Computed values

Hf2ZrBC2 (space group P3m1, #156) / PET-OMAD-S (machine-learned potential) / isotropic shear modulus μ (Hill approximation) 134.2 GPa / E_VRH 329.6 GPa / elastic stiffness coefficient c11 377.9 GPa / elastic stiffness coefficient c12 117.1 GPa / elastic stiffness coefficient c13 121.9 GPa / elastic stiffness coefficient c33 339.5 GPa
Ga3PAs2 (space group P3m1, #156) / PET-MAD-S 1.6 (machine-learned potential) / wavenumber of the lowest-lying optical phonon at the Brillouin zone centre (negative if imaginary) 58.75 cm^-1